Calculated properties

1. ScGa (Pm-3m), (110) surface, 4.7 Å film: r²SCAN (remark: doubtful: it includes the strain energy of another functional's geometry) surface energy 1.24 J/m²
2. Au (Im-3m), (110) surface, 11.5 Å film: r²SCAN (remark: doubtful: it includes the strain energy of another functional's geometry) surface energy 0.86 J/m² [expt.: Au (fcc, Fm-3m): mean surface energy 1.4 J/m²]
3. (11$\bar{2}$0)-oriented Pb$_{3}$S$_{2}$Se surface (P$\bar{3}$m1, trigonal), 4.2 Å film: PET-OMat-S (machine-learned potential) surface energy 0.18 J/m²
4. (100)-oriented TaW surface (Cmmm, orthorhombic), 9.7 Å film: PW91 (remark: doubtful: it includes the strain energy of another functional's geometry) surface energy 3.41 J/m²
5. (010)-oriented HfMoO$_{5}$ surface (Cm, monoclinic), 5.7 Å film: r²SCAN surface energy 0.42 J/m²
6. LaCu2Si2 (I4/mmm), (100) surface, 8.2 Å film: rSCAN (remark: doubtful: it includes the strain energy of another functional's geometry) surface energy 1.52 J/m²
7. MoGeSi (I4mm), (110) surface, 6.9 Å film: WC (remark: doubtful: it includes the strain energy of another functional's geometry) surface energy 2.10 J/m²
8. Cs2HfCl6 (Fm-3m), (111) surface, 6.0 Å film: optB88-vdW (remark: doubtful: it includes the strain energy of another functional's geometry) surface energy 0.19 J/m²
9. (100)-oriented NbSiAs surface (P4/nmm, tetragonal), 8.7 Å film: GGA-PBEsol surface energy 2.10 J/m²
10. (11$\bar{2}$0)-oriented ZrNb$_{3}$C$_{2}$N$_{2}$ surface (P3m1, trigonal), 7.7 Å film: GGA-PBEsol surface energy 3.23 J/m²
11. (10$\bar{1}$0)-oriented rhenium surface (P6$_{3}$/mmc, hexagonal), 9.6 Å film: MACE-MPA-0 (machine-learned potential) surface energy 2.85 J/m²
12. (100)-oriented PdNiSi$_{2}$ surface (Pmn2$_{1}$, orthorhombic), 6.8 Å film: r²SCAN (remark: doubtful: it includes the strain energy of another functional's geometry) surface energy 1.61 J/m²